Task: estimate the PET-MAD-S 1.6 (machine-learned potential) result for CsPbBrCl2 in P4/mmm (+2.25% uniaxial strain along [001]).
Answer: energy relative to the unstrained cell 2.686 meV/atom and uniaxial stress, positive in tension 0.975 GPa

Task: estimate the PET-OMat-S (machine-learned potential) result for SnSi<sub>4</sub>Ge<sub>5</sub> in Cm (+1.2% (010) biaxial strain).
Answer: energy relative to the unstrained cell 3.038 meV/atom and mean in-plane stress, positive in tension 1.708 GPa

Task: estimate the MACE-MPA-0 (machine-learned potential) result for Ti<sub>7</sub>NiSi<sub>8</sub> in Cm (+1.6% (100) biaxial strain).
Answer: energy relative to the unstrained cell 5.165 meV/atom and mean in-plane stress, positive in tension 3.518 GPa

Q: What does PBE give for Mg<sub>4</sub>GeSiO<sub>8</sub> in P3m1 (-1.5% (0001) biaxial strain)?
A: The energy relative to the unstrained cell is 3.843 meV/atom and the mean in-plane stress, positive in tension is -3.460 GPa.

Task: estimate the vdW-DF-cx result for MgCd<sub>4</sub>Se<sub>5</sub> in I-4m2 (+2% [110] uniaxial strain, lateral dimensions fixed).
Answer: energy relative to the unstrained cell 2.100 meV/atom and uniaxial stress, positive in tension 1.181 GPa

Q: What does PET-OMAD-S (machine-learned potential) give for Ta<sub>5</sub>NbC<sub>6</sub> in C2/m ([100] axis strained uniaxially by +0.8%)?
A: The energy relative to the unstrained cell is 0.643 meV/atom and the uniaxial stress, positive in tension is 2.369 GPa.

Task: estimate the MACE-MPA-0+D3(BJ) (machine-learned potential) result for TiSiN2O in Cc (+2.4% biaxial strain in the (001) plane, other dimensions held) (remark: doubtful: it relaxed to a cell whose proportions differ from the given one's by over 8%).
Answer: energy relative to the unstrained cell 13.01 meV/atom and mean in-plane stress, positive in tension 6.153 GPa

Task: estimate the CHGNet 0.3.0 (machine-learned potential) result for Cu3TeS3Cl in R3m (-0.8% biaxial strain in the (10-10) plane).
Answer: energy relative to the unstrained cell 0.163 meV/atom and mean in-plane stress, positive in tension -0.216 GPa